Calculated properties

r2SCAN meta-GGA gives La2MoO6 (P-3) a bulk modulus B_0 of 139 GPa.
r2SCAN+U predicts that CrFe₂LuO₆ (R3) has a formation energy from the elements of -2.39 eV atom⁻¹.
r2SCAN+U predicts that TiIn₁₂Fe₇Cu₄O₃₃ (P-6) has a modulus of rigidity of 55 GPa and an E-modulus of 151 GPa.
r2SCAN meta-GGA gives GeIrO₃ (Pmma) a formation energy from the elements of -1.04 eV atom⁻¹.
r2SCAN+U predicts that MoTaO₅ (C2/c) has a formation energy from the elements of -2.53 eV atom⁻¹.
r2SCAN+U fit to orders predicts that Cu₂GeO₄ (C2/m) (transition: Néel) has a Weiss constant from a fit to ordered spin states of -443 K. Experimentally, Cu2GeO4 (spinel, I41/amd) has a Curie-Weiss temperature of -89 K.
r2SCAN meta-GGA predicts that Pd₃H₂ (R-3c) has a magnetic moment per atom of 0.00 μ_B/atom.
r2SCAN meta-GGA gives InTlRb₂O₄ (I-4) a theoretical density of 5.86 g/cm^3, a decomposition energy ΔE_d (compound minus competing phases) of 50 meV per atom and an E_coh per atom of 3.55 eV atom⁻¹.
r2SCAN meta-GGA predicts that the (1 1 0) face of Co₄MnTiGe₂ (I4₁/amd) has a specific surface energy of 2.15 J/m2.
r2SCAN meta-GGA gives Al₂₀Cu₃Sb₂₁ (P1) a decomposition energy ΔE_d (compound minus competing phases) of 51 meV per atom.
r2SCAN+U+rVV10 predicts that the (0001) face of hexagonal InFeO₃ (P6₃/mmc) (remark: may be polar) has a specific surface energy of 1.73 J/m2.
r2SCAN+rVV10 gives the (1 0 0) face of Be₄As₂S (I-4m2) a specific surface energy of 0.79 J/m2.